Simulation summary

thermal ALD of Ru on Ru(10-11) from Ru(acac)2(CO)2, then HCOOH, doses: 10 Pa for 2 s then 100 Pa for 10 s, with 5 s purges, acac: acetylacetonate by a mean-field microkinetic model on optB88-vdW//rev-vdW-DF2 (worse than guessing on published processes) (remark: this model missed its lab check; the precursor already loosens a ligand as it lands; the model has no sink for the precursor's carbon, so any that stays limits growth; no sign that the precursor is stable) → maximum deposition temperature within the ALD window, scanned from 50 to 400 °C 400 °C
thermal ALD of Ni on Ni(111) from Ni(Me-amd)2, then HI, then H2, doses: 10 Pa for 2 s then 100 Pa for 10 s then 100 Pa for 10 s, with 5 s purges, Me-amd: N,N'-dimethylacetamidinate by a mean-field microkinetic model on rev-vdW-DF2 (worse than guessing on published processes) (remark: this model missed its lab check; the model has no sink for the precursor's carbon, so any that stays limits growth; no sign that the precursor is stable; rests on which adsorbates are assumed to crowd each other; the precursor may go on decomposing, so the real window may end far lower; the film may be impure; by-products leave only because the model's crowding weakens their binding) → maximum deposition temperature within the ALD window, scanned from 50 to 400 °C 375 °C